Calculated properties

Sc-terminated ScSi(010) slab with one Hf atom substituted for Sc in its uppermost atomic plane, axes c < a < b | RPBE on rescaled rev-vdW-DF2 geometries (remark: the same calculation in rev-vdW-DF2 missed its lab check on pure metals; run without spin, though it may be magnetic; reference state: run without spin, though it may be magnetic) | E_segr from a like site at 4.8 Å depth to this site (negative if exothermic) 0.69 eV
hydroxylated (001) face of anatase-phase TiO₂ bearing 4.7 terminal OH groups per square nanometer, Si atom (bonded to N and 3 C) of intact adsorbed trimethyl(pyrrolidino)silane, coverage 0.78 per nm² | HSE06 ΔSCF on r2SCAN+rVV10 geometries (remark: not checked against measurements; the real surface's full reconstruction is left out; at best metastable, as a reacted form is lower) | core-level Si 2p3/2 binding-energy shift (relative to Si bonded to N and 3 C in gaseous SiMe3(NC4H8)) 0.22 eV
wurtzite AlN with Zr on 6.25% of the cation sites and compensating vacancies on 2.08% of the cation sites, (0001) film at 0% biaxial strain, one quasi-random Al44Zr3N48 cell, uniform polarization reversal through the layered hexagonal structure | r2SCAN+rVV10 | mean anion–cation relative displacement 1.118 angstrom | path-averaged effective charge of an anion -2.99 e
titanium monosilicide [Pnma, no. 62], vacancy-mediated gold diffusion, on Si's site, paired with a vacancy of Si, axes b < c < a | DFT-r2SCAN (remark: not checked against measurements; activation energies built on it missed their lab check) | diffusion barrier along [100] 3.13 eV | upper limit on the migration energy for diffusion in all three dimensions 3.26 eV | E_saddle,max (solute hops) − E_min (solute–vacancy pair) 2.63 eV
a shorted capacitor of polar (Pca21) ZrO2 (001) between Mo(110) electrodes, 10 cation planes thick, bcc Mo strained to fit the film, abrupt single-domain model, polarization counted from cubic fluorite | r2SCAN+rVV10 (remark: not checked against measurements) | out-of-plane polarisation at the film centre normalised to the bulk value 99 %
C-type yttrium sesquioxide, nearest-neighbor Ca_Y–F_O pair, charge -1, spin 1/2, on the Y site with 6 O at a mean 2.28 Å, about C1 symmetry, nucleus: Y with 6 O at 2.24 to 2.38 Å, 3.82 Å from the atom with the most spin | DFT-HSE06 (remark: hardly checked against measurements for such a metal; the orbital term is left out, and may be large; the isotropic part lacks core polarization) | ⁸⁹Y principal hyperfine coupling constant (smallest in magnitude) -20.7 MHz | intermediate-magnitude principal value of the ⁸⁹Y hyperfine tensor -21.9 MHz | ⁸⁹Y hyperfine A-tensor eigenvalue of largest magnitude -29.6 MHz
solid InF₃ [R-3c], etch reaction InF3(s) + 2 CF3COOH(g) → InF(CF3COO)2(g) + 2 HF(g) | r2SCAN+rVV10 | overall reaction energy per removed atom 2.68 eV
monoclinic gallium sesquioxide, nearest-neighbor F_O–Fe_Ga pair, charge +1, spin 5/2, on the O site with 3 Ga at a mean 1.91 Å and the Ga site with 6 O at a mean 2.00 Å, about C1 symmetry, nucleus: O with 3 Ga at 1.87 to 2.12 Å and 1 Fe at 1.98 Å, 1.98 Å from the atom with the most spin | PBEsol on HSE06 geometries | ¹⁷O Fermi contact term -12.3 MHz | ¹⁷O anisotropic hfi parameter (A∥ − a)/2 -3.48 MHz | ¹⁷O quadrupole coupling constant -2.31 MHz | spin-up minus spin-down electron count in the atom's Voronoi cell 0.157 electrons